[DD-PBE0 on HSE06 geometries] cubic diamond (carbon), Mg(C)-N(C) associate, charge 0, spin 1/2, about Cs symmetry, nucleus: C with 3 C at 1.48 to 1.49 Å and 1 Mg at 1.84 Å, 3.0 Å from the atom with the most spin, mean of 2 alike: isotropic ¹³C hyperfine coupling a = 14.2 MHz, axial ¹³C hyperfine coupling b (A∥ = a + 2b) = 10.7 MHz, net spin on the atom (in its Voronoi cell) = 0.084 electrons
[transition-state theory with Eckart tunneling on ωB97M-V//ωB97X-D3(BJ)] vapor-phase abstraction reaction of SiH2Cl2 with bromine atoms producing SiHCl2 and HBr: log10 of the rate constant in cm³ molecule⁻¹ s⁻¹ (100 °C, high-pressure limit) = -14.3, log10 of the rate constant in cm³ molecule⁻¹ s⁻¹ (200 °C, high-pressure limit) = -13.4, log10 of the rate constant in cm³ molecule⁻¹ s⁻¹ (300 °C, high-pressure limit) = -12.8, log10 of the rate constant in cm³ molecule⁻¹ s⁻¹ (400 °C, high-pressure limit) = -12.4